First-principles data

At the vdW-DF-C09 level, a rhombohedral PtAgCu5Al(11-20) slab (R3m) (8.3-Å-thick slab) shows a work function φ of 4.7 eV. According to optPBE-vdW, the (010) surface of Hf5C4N (Immm) (4.6 Å film) has a work function φ of 3.0 eV. At the r²SCAN level, a (10-10)-oriented slab of ScPtSn (approx. thickness 8 Å, Cu instead of the outermost Pt) shows a work function φ of 4.6 eV. According to TM, the (11-20) surface of AuSn2Sb (R-3m) (8.4 Å film) has a work function φ of 4.4 eV. At the GAM level, a monoclinic Ti2Se3(0 1 0) slab (P21/m) (8.8-Å-thick slab) shows a work function φ of 4.6 eV. At the HISS level, a tetragonal Sc4NiCu3(1 1 0) slab (P4/mmm) (9.0-Å-thick slab) shows a work function φ of 3.5 eV. According to r²SCAN, a rhombohedral Zr2Ni3Sn2(11-20) slab (R3m) (8.7-Å-thick slab) has a work function φ of 4.1 eV. At the HSEsol level, a monoclinic Ir2MnTe6(0 1 0) slab (C2/m) (7.9-Å-thick slab) (remark: doubtful: this k-mesh is coarse for a metal) shows a work function φ of 5.1 eV. According to GGA-PBEsol, the (010) surface of Ag3InSn2 (Cmcm) (4.3 Å film) has a work function φ of 4.2 eV. At the HISS level, a (100)-oriented slab of Zn2InAl2 (~10 Å thick, indexed on the ordered crystal's axes) shows a work function φ of 4.5 eV. At the LDA level, a trigonal Fe2Al(0001) slab (P-3m1) (5.1-Å-thick slab) (remark: doubtful) shows a work function φ of 4.1 eV. At the optB88-vdW level, a (10-10)-oriented slab of ZrNi2Si (~10 Å thick, indexed on the ordered crystal's axes) shows a work function φ of 3.8 eV. According to GGA-PBEsol, a tetragonal CaY2Cu(1 1 0) slab (P4/mmm) (9.9-Å-thick slab) has a work function φ of 2.9 eV. At the HSE level, an orthorhombic Ni2CuAl(1 1 0) slab (Pmmm) (4.1-Å-thick slab) shows a work function φ of 4.6 eV. According to r²SCAN, a (100)-oriented slab of BaAgSb (~7 Å thick, indexed on the ordered crystal's axes, outermost Ag replaced by Li) has a work function φ of 3.1 eV. At the GGA-PBEsol level, a trigonal Mo2CrRuN4(10-10) slab (P-3m1) (4.9-Å-thick slab) shows a work function φ of 4.9 eV. At the r²SCAN level, a tetragonal HfCoSi(1 0 0) slab (I4/mmm) (5.5-Å-thick slab) shows a work function φ of 4.1 eV. At the HSE level, the (001) surface of Pt4AuSn (P21/m) (6.9 Å film) shows a work function φ of 5.2 eV. At the GGA-PBEsol level, a freestanding sheet of rhombohedral NbS2 (R3m) (number of layers: 1) shows a work function φ of 5.3 eV. At the HSE level, an orthorhombic MgSc3Zn(1 1 0) slab (Cmcm) (9.1-Å-thick slab) shows a work function φ of 3.3 eV. At the HSE level, an orthorhombic La3GeS2(0 0 1) slab (Immm) (18.8-Å-thick slab) shows a work function φ of 2.0 eV. According to GGA-PBEsol, a tetragonal MgPt5Pd2(1 0 0) slab (I4/mmm) (3.9-Å-thick slab) has a work function φ of 5.1 eV. According to BEEF-vdW, a hexagonal Zr3RhPd2Al3(10-10) slab (P-62m) (18.5-Å-thick slab) has a work function φ of 3.9 eV. According to HSE, a (001) film of YbPdZn (about 8 Å thick, with La for the outermost Yb) has a work function φ of 2.6 eV.